{"compound": "BiSbSe₃", "space_group": "R3m", "system": "ultrathin sheet, 3 layers", "method": "HSE06 hybrid DFT", "calculated min. direct gap [eV]": 0.562}
{"compound": "InScO3", "space_group": "C2/m", "system": "(001) surface, 19.7 Å film", "method": "optB88-vdW", "remark": "doubtful: it includes the strain energy of another functional's geometry", "surface formation energy [J/m²]": 1.0}
{"compound": "ilmenite-type O₃SnZn(0001) surface", "system": "9.5 Å film", "method": "MACE-MPA-0+D3(BJ) (machine-learned potential)", "surface formation energy [J/m²]": 0.8}
{"compound": "ordered Ge₁.₅Si₁.₅N₄", "space_group": "Pm", "system": "C_N center (site 1 of 8), 12.5% C", "method": "r2SCAN meta-GGA", "calculated largest E_g near the Fermi energy [eV]": 1.914, "calculated E_LUMO − E_HOMO [eV]": 0.000}
{"compound": "ordered Ta₀.₅Nb₀.₅Te₄", "space_group": "P422", "method": "PET-MAD-S 1.6 (machine-learned potential)", "remark": "without LO-TO splitting", "top zone-centre optical mode [cm⁻¹]": 202}
{"compound": "ordered Zr₀.₅Ti₀.₅Si₂", "space_group": "Amm2", "system": "Mo_Ti center, 1 in 5", "method": "r2SCAN meta-GGA", "unit-cell parameter a [Å]": 3.613, "unit-cell parameter b [Å]": 3.599, "length of lattice vector c [Å]": 14.23, "average nearest-neighbor distance at the 10-coordinate dopant site [Å]": 2.676, "atomic volume change ΔΩ/Ω_0 [%]": -0.380}
{"compound": "GePdPtSi(100) surface", "space_group": "Pmn2₁", "system": "3.6 Å film", "method": "GGA-PBE", "mean density of states in a window of roughly ±0.2 eV centred on E_F [states/eV per atom]": 0.577}
{"compound": "HgO₆TeW(100) surface", "space_group": "P4̄2₁m", "system": "5.3 Å film", "method": "HSE06@PBE", "E_vac − E_CBM [eV]": 3.9}
{"compound": "ordered Ga₀.₅Al₀.₅N", "space_group": "P3m1", "method": "LAK", "calculated energy gap [eV]": 3.8}
{"compound": "ordered Al₀.₇₅In₀.₂₅N(010) surface", "space_group": "Cm", "system": "4.8 Å film", "method": "GGA-PBEsol", "calculated energy gap [eV]": 1.2}
{"compound": "δ′-NNb(101̄0) surface", "system": "7.7 Å film", "method": "DFT-LDA", "mean density of states in a window of roughly ±0.2 eV centred on E_F [states/eV per atom]": 0.478}
{"compound": "CdHgS₃Zn", "space_group": "P3m1", "method": "PET-MAD-S 1.6 (machine-learned potential)", "remark": "without LO-TO splitting", "top zone-centre optical mode [cm⁻¹]": 323}
{"compound": "ordered BeSe₀.₇₅S₀.₂₅", "space_group": "P4̄3m", "system": "Bi_S center, 1 in 4", "method": "GGA-PBE", "calculated largest E_g near the Fermi energy [eV]": 1.770, "calculated E_LUMO − E_HOMO [eV]": 0.000}
{"compound": "ordered Ge₀.₈Si₀.₂", "space_group": "C2/m", "method": "GGA-PBE", "calculated largest E_g near the Fermi energy [eV]": 0.582, "calculated E_LUMO − E_HOMO [eV]": 0.582, "experiment": "Ge0.8Si0.2 (alloy, Fd-3m): band gap 0.86 eV (single crystal)"}
{"compound": "ordered Sb₂Se₁.₅Te₁.₅", "space_group": "Pm", "system": "Va_Se⁰ center (site 5 of 6), 40-atom cell, from the pure elements", "method": "r2SCAN+rVV10", "remark": "doubtful: it includes the strain energy of another functional's geometry", "formation enthalpy [eV]": 1.6}
{"compound": "ordered K₀.₅Li₀.₅Ta₀.₅Nb₀.₅O₃", "space_group": "R3", "system": "Ba_K center, 1 in 4", "method": "AM05", "remark": "doubtful: it includes the strain energy of another functional's geometry", "substitution energy [eV]": -2.0}
{"compound": "ordered In₀.₅Ga₀.₅Se", "space_group": "R3m", "method": "r2SCAN+D4", "remark": "doubtful: it includes the strain energy of another functional's geometry", "formation energy from the elements [eV per atom]": -0.6}
{"compound": "GeSi₂(112̄0) surface", "space_group": "P3m1", "system": "3.9 Å film, hydrogen-capped", "method": "GGA-PBE", "E_vac − E_CBM [eV]": 2.9}
{"compound": "ordered Ga₀.₅Al₀.₅Sb₀.₇₅As₀.₂₅", "space_group": "R3m", "method": "GGA-PBE", "volume per atom [Å³/atom]": 28}
{"compound": "RuCuAl4", "space_group": "I422", "system": "(100) surface, 9.0 Å film", "method": "DFT-LDA", "surface formation energy [J/m²]": 2.0}
{"compound": "GeSb₂Te₄", "space_group": "R3m", "system": "ultrathin sheet, 1 layer", "method": "rev-vdW-DF2", "remark": "doubtful", "E_vac − E_CBM [eV]": 4.9}
{"compound": "VNiSi", "space_group": "F-43m", "system": "(110) surface, 7.7 Å film", "method": "AM05", "ionization potential (IP) [eV]": 4.5}
{"compound": "ordered Hf₀.₅Ti₀.₅Si(100) surface", "space_group": "Pmn2₁", "system": "7.4 Å film", "method": "vdW-DF-cx", "workfunction [eV]": 3.6}
{"compound": "rock-salt HfC", "space_group": "Fm-3m", "system": "Zr substituting for Hf, 1 in 16", "method": "GGA-PBEsol", "mean density of states in a window of roughly ±0.4 eV centred on E_F [states/eV per atom]": 0.144}